DFT results

| formula | space group | case | method | remark | electronic DOS in a window of about ±0.4 eV centered on the Fermi energy [states/eV per atom] |
|---|---|---|---|---|---|
| tetragonal MgPt4PdSb | P4/mmm | neutral Pd-on-Mg antisite, supercell of 28 atoms | MVS | - | 0.477 |
| Li2CuAs | P-3m1 | Zn substituting for Li, 1 in 36 | GGA-PBEsol | - | 0.091 |
| NbW2S3Se3 | P3m1 | neutral S vacancy (site 3 of 3), 36-atom cell | r2SCAN+SOC | doubtful: the cells may differ in a second way, such as a distortion that only some of them made, so their differences needn't come from the stated change | 0.277 |
| tetragonal LaCoC | P42/mmc | - | r²SCAN | doubtful: the k-mesh, or the interpolation on it, may be too coarse | 0.659 |